Computed values

| Crystal | Case | Method | Remark | Log10 of the rate constant of molecular desorption in s⁻¹ (150 °C) | Log10 of the rate constant of molecular desorption in s⁻¹ (250 °C) | Log10 of the rate constant of molecular desorption in s⁻¹ (350 °C) | Log10 of the rate constant of molecular desorption in s⁻¹ (450 °C) |
|---|---|---|---|---|---|---|---|
| amorphous SiO2 with 4.1 OH per nm² | full inhibitor layer of imidazole (bound by imidazole → imidazole*), 1.45 nm² cell, 4.8 molecules per nm² | transition-state theory on ωB97M-V//r2SCAN+rVV10 | r2SCAN+rVV10 missed its lab check on layers' densities and losses; one patch of a glass that a learned potential made; the slab has a lower form; this layer may not form | 7.8 | 9.6 | 10.7 | 11.6 |